interstitial chlorine in amorphous InGaZnO$_4$ (Fermi energy at E$_C$, chemical potential set by ½Cl$_2$) was studied in hybrid DFT (HSE06) (remark: a learned potential made the glass; not checked against measurements), where its σ(E$_f$) over sites, q = -1 equals 0.48 eV.